Simulation summary

According to r2SCAN, a (10-10) slab of Ti2VN3 (P63/mmc) has a work function φ of 3.10 eV.
According to r2SCAN, the (0001) surface of KNa11Rh6F36 (P321) (another cut) (remark: may be polar) has a surface energy σ of 0.41 J m-2.
According to r2SCAN, a (010) slab of Sr4CdSn11O16 (P1) has a surface energy σ of 0.45 J m-2.
According to r2SCAN, LaZr3N4 (Pm-3m) has a crystal density of 7.14 g/cm3, a ΔE vs. competing phases of 274 meV/atom, an atomization energy per atom of 6.60 eV/atom and an electronic density of states at the Fermi level N(E_F) of 0.31 per eV per atom.
According to RPBE, Cr17FeSi36 (P4/mmm) (compare: mixture) has a bandgap computed using the RPBE functional of 0.00 eV.
At the r2SCAN level, Ag2Te3O8 (P21/c) shows a crystal density of 6.17 g/cm3 and an atomization energy per atom of 3.51 eV/atom.
According to r2SCAN, Ga2Al7 (P-3m1) has an average volume per atom of 16.3 Å³/atom.
According to HSE06, Sr3GeO (Pnma) has a calculated band gap E_g of 0.73 eV.
According to r2SCAN+rVV10, Ba9H2F16 (I4/mmm) has a crystal density of 4.83 g/cm3, a ΔE vs. competing phases of 6 meV/atom and an atomization energy per atom of 5.24 eV/atom.
According to r2SCAN, V3Se3S (P21/m) has a K_0 of 49 GPa.
According to r2SCAN+U, a neutral O vacancy (VO) in Ni2AlTaO6 (R3) (μ_O at the O-rich limit) has a defect formation energy of 6.19 eV.
According to r2SCAN, Ru3OsSi4 (Im-3m) has a K_0 of 291 GPa.
According to r2SCANh, K4CuCl5 (C2/m) has a calculated band gap E_g of 4.50 eV.
At the r2SCAN level, YFe11Ga (P4/nmm) shows a modulus of elasticity in shear of 48 GPa and an elastic modulus of 128 GPa.
According to r2SCAN+rVV10, Na2LiBiO4 (P-1) has an E_form of -1.60 eV/atom.
At the the study of a defect in DD-RSH-CAM (with r2SCAN's lattice and size correction) level, K at the Ba position (KBa) in Ba2RhNbO6 (Fm-3m) shows a defect acceptor ionization energy E_A − E_V from DD-RSH-CAM of 0.86 eV and a deepest defect level from the nearest band edge (DD-RSH-CAM) of 0.86 eV.
According to r2SCAN, LiBaSr6Zn2Ti2N9 (P4/nmm) has a magnetic moment of 0.00 μB per atom.
According to r2SCAN, a (010) slab of Ni37B36 (C2) (nonmagnetic calculation) has a surface energy σ of 1.55 J m-2.
According to r2SCAN+rVV10, NaSr4Ni6Cd (P-3m1) has a crystal density of 4.52 g/cm3, an atomization energy per atom of 3.32 eV/atom and an electronic density of states at the Fermi level N(E_F) of 0.649 per eV per atom.
At the r2SCAN level, a (1-10) slab of GdAgHg7Cd3Te4Se8 (P1) shows a surface energy σ of 0.18 J m-2.
According to r2SCAN+rVV10, Pa2O3(OH)4·5H2O (C2) has an E_form of -1.70 eV/atom.
According to HSE06, Mg3HfBe2B26 (P-1) has a calculated min. direct gap of 1.44 eV and a bandgap calculated with spin–orbit coupling (SOC) of 1.18 eV.
At the r2SCAN+rVV10 level, half-Heusler TiPtSn (F-43m) shows a K_0 of 156 GPa.
At the r2SCAN level, Mg7Nb18O36 (Pm) shows an E_form of -2.70 eV/atom.
According to r2SCAN, a (21-1) slab of Y3W2SbO12 (P2) has a surface energy σ of 0.84 J m-2.
At the r2SCAN+rVV10 with independent particles and HSE06's gap, at long wavelengths level, Cd(OH)Cl (R3m) (gap: HSE06, wavelength: 589, thickness: 500) shows an index of refraction n(λ → ∞) at the independent-particle level of 1.83 and an independent-particle birefringence Δn in the long-wavelength limit of 0.014.
According to r2SCAN+U, V17SiO45 (Cm) (remark: the magnetic order is undecided) has a magnetic moment of 0.02 μB per atom.
At the r2SCAN level, MnFeCo2 (P4/nmm) shows an E_form of -0.18 eV/atom.
According to r2SCAN+U, Mo3(P2O7)2 (P1) has a modulus of elasticity in shear of 42 GPa and an elastic modulus of 103 GPa.
At the r2SCAN level, Zr15O8 (P31m) (remark: the magnetic order is undecided) shows a magnetic moment of 0.04 μB per atom.
According to learned potential, on a structure that it relaxed and DFT didn't, the (10-2) surface of La12PdBi6Se5 (C2/m) has a MLIP adsorption energy of H (MLIP-relaxed structure, no DFT relaxation) of -0.57 eV and a ML-potential ΔE_ads(NH) on the ML-relaxed, not DFT-relaxed, structure of -0.64 eV.
According to r2SCAN, Ba3Bi2O8 (C2/c) (nonmagnetic calculation) has a crystal density of 6.61 g/cm3 and an atomization energy per atom of 4.50 eV/atom.